* an extra Co atom in amorphous La2Hf2O7, charge +2, Fermi level at mid-gap, mean over cells' lowest sites: PBEsol on r2SCAN geometries (remark: not checked against measurements; a learned potential made the glass; the glass settled further in some cells) dissolution energy relative to bulk Co 1.57 eV, solution energy (atomic Co reference) -4.25 eV
* monoclinic HfO2 (P21/c), Al on Hf's site next to Al on Hf's site, charge -1, spin 1/2, about C1 symmetry, nucleus: O with 1 Al at 1.92 Å and 1 Hf at 2.18 Å, with the most spin: r2SCAN on HSE06 geometries (remark: this charge is never the stable one) quadrupolar coupling constant χ of oxygen-17 -11.4 MHz, atomic spin population (Voronoi partitioning) 0.689 electrons
* the reaction AlH3(N(CH3)3)* → AlH2(N(CH3)3)* + H* on Al/Sc-terminated Al3Sc(111) precovered with 2.5 Me-amd per nm², 2.03 nm² cell, Me-amd: N,N'-dimethylacetamidinate: harmonic transition-state theory on r2SCAN+rVV10//rev-vdW-DF2 (remark: the same calculation in rev-vdW-DF2 missed its lab check on clean surfaces' barriers; the layer rearranges into a higher form than its reference, and a lower one may exist; may be too fast, as any rise to the separated fragments isn't counted) log10(reaction probability per collision from the gas) at 300 °C, site blocking by the layer ignored 0.0
* α-Al<sub>2</sub>O<sub>3</sub> (R-3c, rhombohedral), Re substituting for Al (ReAl), charge +2, spin 1, about C1 symmetry, nucleus: O with 3 Al at 1.91 to 2.10 Å and 1 Re at 1.99 Å, 1.99 Å from the atom with the most spin: DD-PBE0 on HSE06 geometries ¹⁷O isotropic hyperfine coupling constant -1.96 MHz, anisotropic ¹⁷O hyperfine coupling constant b (A∥ = a + 2b) -3.66 MHz, quadrupolar coupling constant χ of oxygen-17 3.42 MHz, atomic spin population (Voronoi partitioning) 0.048 electrons